formula & symmetry & system & theory & result \\
\hline
In$_{7}$N$_{2}$P$_{3}$As$_{2}$ & Cm, no. 8 & (010) in-plane biaxial strain of -0.5% & DFT (PBEsol) & energy relative to the unstrained cell 0.534 meV/atom; mean in-plane stress, positive in tension -0.700 GPa \\
Al2AsSb & R3m & +1% biaxial strain in the (0001) plane & r²SCAN+rVV10 & energy relative to the unstrained cell 2.234 meV/atom; mean in-plane stress, positive in tension 1.375 GPa \\
mixed-valence perovskite AuCsCl$_{3}$ & - & uniaxial strain ∥ [001]: +0.8% & DFT (PBE) & energy relative to the unstrained cell 0.137 meV/atom; uniaxial stress, positive in tension 0.167 GPa \\
ZrGe$_{2}$ (zirconium digermanide) & Cmcm, no. 63 & uniaxial strain ∥ [100]: +3.6% & MACE-MPA-0 (machine-learned potential) & energy relative to the unstrained cell 12.90 meV/atom; uniaxial stress, positive in tension 6.038 GPa \\